First-principles data

Within r²SCAN, a monoclinic Ag3O4(11-1) slab [P21/c] (top layer O (out of AgO), then Ag (out of AgO) and O) is found to have a vertical relaxation of surface oxygen (negative towards the centre of the slab) of -0.22 angstrom.
a triclinic H8K2N4Zn(110) slab [P-1] (top layer 2 H, then H) was studied in r²SCAN, where its vertical relaxation of surface hydrogen (negative towards the centre of the slab) equals 0.04 angstrom.
Within r²SCAN, the (101) surface of BaGd2PdO5 [P4/mbm] (ending in Gd over 2 O) is found to have a vertical relaxation of surface gadolinium (negative towards the centre of the slab) of -0.26 angstrom.
a rhombohedral B3O9Sr3Y(31-42) slab [R-3] (top layer O, then O, O and BO) was studied in r²SCAN, where its vertical relaxation of surface oxygen (negative towards the centre of the slab) equals -0.53 angstrom.
Within r2SCAN+rVV10, a triclinic CrH16C8O2Br2(001) slab [P-1] (top layer half a layer of H, then half a layer of H and C) is found to have a vertical relaxation of surface hydrogen (negative towards the centre of the slab) of -0.02 angstrom.
Within r2SCAN+U, a trigonal MnO6PtTe(0001) slab [P-31c] (top layer half a layer of Mn, then 3 O) is found to have a vertical relaxation of surface manganese (negative towards the centre of the slab) of -0.86 angstrom.
Within r²SCAN, the (001) surface of UCoGa5 [P4/mmm] (ending in half a plane of Co over 2 Ga) is found to have a vertical relaxation of surface cobalt (negative towards the centre of the slab) of -0.90 angstrom.
Within r²SCAN, a tetragonal IrZr2(211) slab [I4/mcm] (top layer Ir, then Zr) is found to have a vertical relaxation of surface iridium (negative towards the centre of the slab) of -0.27 angstrom.
a hexagonal GaO3Y(10-10) slab [P63cm] (top layer O, then YGaO, O and GaO3Y) was studied in r²SCAN, where its vertical relaxation of surface oxygen (negative towards the centre of the slab) equals -0.01 angstrom.
Within r²SCAN, an orthorhombic N2WY(112) slab [Pnma] (top layer N, then N and YW) is found to have a vertical relaxation of surface nitrogen (negative towards the centre of the slab) of -0.10 angstrom.
Within r²SCAN, an orthorhombic HTa(110) slab [Cccm] (top layer half a layer of Ta, then TaH2) is found to have a vertical relaxation of surface tantalum (negative towards the centre of the slab) of -0.27 angstrom.
Within r2SCAN+U, a monoclinic NiO9S3(010) slab [Cc] (top layer half a layer of Ni, then O) is found to have a vertical relaxation of surface nickel (negative towards the centre of the slab) of -2.23 angstrom.
a tetragonal Fe2Si2U(101) slab [I4/mmm] (top layer half a layer of U, then Fe) was studied in r²SCAN, where its vertical relaxation of surface uranium (negative towards the centre of the slab) equals -0.27 angstrom.
an alpha-MnO4S(110) slab (top layer half a layer of Mn, then O) was studied in r2SCAN+U, where its vertical relaxation of surface manganese (negative towards the centre of the slab) equals -1.03 angstrom.
Within r²SCAN, a monoclinic Cu2O8Ru3(100) slab [C2/m] (top layer Cu, then 3 O) is found to have a vertical relaxation of surface copper (negative towards the centre of the slab) of -0.61 angstrom.
Within r²SCAN, a Fe2Mo Laves phase(0001) slab (top layer half a layer of Fe, then Mo) is found to have a vertical relaxation of surface iron (negative towards the centre of the slab) of -0.08 angstrom.